## In2SiS in I-42d
DFT-r2SCAN results
maximum zone-centre vibrational frequency of the computational cell: 357.3 1/cm

## hexagonal Gd2O3 in P-3m1
SevenNet-0 (machine-learned potential) results
maximum zone-centre vibrational frequency of the computational cell: 551.2 1/cm